Simulation summary

intermetallic CuGaAl (P4mm, tetragonal) by r2SCAN, for the best-conducting or the mean polarisation (remark: above a zero of ε1 at 1.61 eV that is too damped to count) => Epl of the lowest plasmon mode (best-conducting or average polarization) 15.08 eV
Mg2RuH6 (magnesium ruthenium hydride) (R-3, rhombohedral) by an optimally tuned hybrid (PBE-based) => tuned short-range exact-exchange admixture 17.1 %, Wannier spread Ω of the orbital used for tuning 1.60 Å²
α-TiNBr by r2SCAN+rVV10 => electron DOS mass 1.27 m0, m*e along the lightest axis 0.23 m0, CB to CB+1 separation ΔE at the CBM k-point 1.37 eV, density of states effective mass of holes mdh 1.16 m0, effective hole mass mh* along the direction of smallest mass 0.21 m0, VB1–VB2 splitting at the VBM 0.21 eV
Zr3AlN (Cmcm) by DFT (r2SCAN) => net magnetic moment μ 0.00 μB per atom
CsCaCoH6 (cesium calcium cobalt hydride) (F-43m, cubic) by DFT (r2SCAN) (remark: without LO-TO splitting) => top zone-centre optical mode 1773 cm-1
LiSr(CO3)F (P-6, hexagonal) by r2SCAN+rVV10 => calculated band gap 5.00 eV
KB2PO6 (Cc, monoclinic) by r2SCAN+rVV10 => net magnetic moment μ 0.00 μB per atom
NaZnAs (Pnma) by HSE06+D3 => formation energy -0.54 eV/atom